r²SCAN+U predicts that a randomly substituted solid solution of Ta$_{2}$V$_{0.5}$Co$_{0.5}$O$_{6}$ (P4$_{2}$/mnm) has an avg. NN spacing (V–O) of 2.12 Å and an avg. NN spacing (Co–O) of 2.12 Å.
r²SCAN+rVV10 with HSE06 band edges gives Sn$_{Sb}$ in orthorhombic BiSbSe$_{3}$ (Pnma) (under the most favorable growth conditions for the defect) (remark: further charges may be stable) a ΔH$_{f}$ (E$_{F}$ = E$_{VBM}$ + E$_{g}$/2) of 0.39 eV.